First-principles data

Task: estimate the BEEF-vdW result for barium strontium titanium oxide (Ba2SrTi2O7) (space group Cmmm, no. 65) (remark: doubtful: it includes the strain energy of another functional's geometry).
Answer: alloy formation enthalpy from the I4/mmm parent compounds Sr3Ti2O7 and Ba3Ti2O7 7.041 meV atom⁻¹